ABC-type thermal ALD process for Ti5Si3 on Si/Ti-terminated Ti5Si3(0001) (A = Ti(CH3CH(CH3)O)4, B = SiH4, C = H2), doses: 10 Pa for 2 s then 100 Pa for 10 s then 100 Pa for 10 s, with 5 s purges by a mean-field microkinetic model on rev-vdW-DF2 (worse than guessing on published processes) (remark: this model missed its lab check; the model has no sink for the precursor's carbon, so any that stays limits growth; no growth of Ti5Si3, with solid SiO2 favoured; that may be false, as this functional puts deposition too far uphill) => net Si growth per cycle (300 °C) 0.00 atoms/nm², net Ti growth per cycle (300 °C) 0.00 atoms/nm²
thermal ALD of TiSi on Si-terminated TiSi(210) (axes b < c < a) from Ti(N(CH3)2)4, then Si2H6, doses: 10 Pa for 2 s then 100 Pa for 10 s, with 5 s purges by a mean-field microkinetic model on r²SCAN+rVV10//rev-vdW-DF2 (worse than guessing on published processes) (remark: this model missed its lab check; growth from the precursor alone may be false; the model has no sink for the precursor's carbon, so any that stays limits growth; saturation is unsure, as dense layers rebuild the surface; no growth of TiSi, with solid C favoured; that may be false, as this functional puts deposition too far uphill; the precursor alone deposits more if its residues can form a compound; not yet steady) => net Si growth per cycle (300 °C) 0.081 atoms/nm², net Ti growth per cycle (300 °C) 0.041 atoms/nm², net Si growth per cycle (400 °C) 0.045 atoms/nm², net Ti growth per cycle (400 °C) 0.023 atoms/nm²
thermal ALD of ZrSi2 on Si-terminated ZrSi2(021) (axes c < a < b) from ZrCpCl3, then SiH3N(CH3)2, doses: 10 Pa for 2 s then 100 Pa for 10 s, with 5 s purges by a mean-field microkinetic model on RPBE//rev-vdW-DF2 (worse than guessing on published processes) (remark: this model missed its lab check; the model has no sink for the precursor's carbon, so any that stays limits growth; saturation is unsure, as dense layers rebuild the surface; no growth of ZrSi2; that may be false, as this functional puts deposition too far uphill) => net Si growth per cycle (100 °C) 0.00 atoms/nm², net Zr growth per cycle (100 °C) 0.00 atoms/nm², net Si growth per cycle (200 °C) 0.00 atoms/nm², net Zr growth per cycle (200 °C) 0.00 atoms/nm², net Si growth per cycle (300 °C) 0.00 atoms/nm², net Zr growth per cycle (300 °C) 0.00 atoms/nm²
ABC-type thermal ALD process for TaSi2 on Si-terminated TaSi2(10-12) (A = Ta(N(CH3)2)5, B = Si2Cl6, C = H2), doses: 10 Pa for 2 s then 100 Pa for 10 s then 100 Pa for 10 s, with 5 s purges by a mean-field microkinetic model on rev-vdW-DF2 (worse than guessing on published processes) (remark: this model missed its lab check; the model has no sink for the precursor's carbon, so any that stays limits growth; saturation is unsure, as dense layers rebuild the surface; no growth of TaSi2, with solid C favoured; that may be false, as this functional puts deposition too far uphill) => net Si growth per cycle (400 °C) 0.0071 atoms/nm²
three-step thermal ALD cycle (TiBr4 / SiCl4 / H2) depositing TiSi2 on Si-terminated C49-TiSi2(021) with axes a < c < b, doses: 10 Pa for 2 s then 100 Pa for 10 s then 100 Pa for 10 s, with 5 s purges by a mean-field microkinetic model on RPBE//rev-vdW-DF2 (worse than guessing on published processes) (remark: this model missed its lab check; no growth of TiSi2; that may be false, as this functional puts deposition too far uphill) => net Si growth per cycle (100 °C) 0.00 atoms/nm², net Ti growth per cycle (100 °C) 0.00 atoms/nm², net Si growth per cycle (200 °C) 0.00 atoms/nm², net Ti growth per cycle (200 °C) 0.00 atoms/nm², net Si growth per cycle (300 °C) 0.00 atoms/nm², net Ti growth per cycle (300 °C) 0.00 atoms/nm²